HSE06 hybrid DFT run on wurtzite AlN in P63mc, Ge on Al's site next to a vacancy of N, net spin 0 μB at charge 0 and 1 μB at charge -1, in a metastable form at charge 0 (remark: one charge is never the lowest (negative U); from an extrapolated curve; such barriers missed their lab check, and real ones can be far lower) finished: classical electron-capture energy barrier from the crossing of the configuration-coordinate curves, initial charge 0 = 0.00 eV
r2SCAN meta-GGA run on monoclinic gallium sesquioxide, complex formed by a Hf-on-Ga substitution and the Ga vacancy (HfGa–VGa), Ga sites with 4 O ligands, mean bond length 1.84 Å, and 4 O ligands, mean bond length 1.84 Å, net spin moment 2 μB when the charge is +2 and 1 μB when it is +1 (remark: the spin is unsure; one charge is never the lowest (negative U); the pair isn't bound at some charges; one vibration describes it poorly; the host also self-traps holes; such barriers missed their lab check, and real ones can be far lower) finished: hole capture barrier Eb (classical, CCD, initial charge state q = +1) = 0.18 eV
HISS run on InP (indium monophosphide), interstitial In (In_i), spin magnetic moments of 1 and 0 μB in charge states +2 and +1, respectively (remark: such barriers missed their lab check, and real ones can be far lower) finished: classical electron-capture energy barrier from the crossing of the configuration-coordinate curves, initial charge +2 = 0.48 eV, Marcus barrier for conduction-band electron capture by the +2 charge state = 0.25 eV, hole capture barrier Eb (classical, CCD, initial charge state q = +1) = 0.72 eV, Marcus barrier height for hole trapping at the defect with charge +1 = 0.84 eV
r2SCAN meta-GGA run on anatase titanium(IV) oxide, vanadium-on-Ti substitution, spin magnetic moments of 1 and 2 μB in charge states 0 and -1, respectively (remark: the host also self-traps holes; from an extrapolated curve; such barriers missed their lab check, and real ones can be far lower) finished: hole capture barrier Eb (classical, CCD, initial charge state q = -1) = 1.52 eV, Marcus barrier height for hole trapping at the defect with charge -1 = 1.40 eV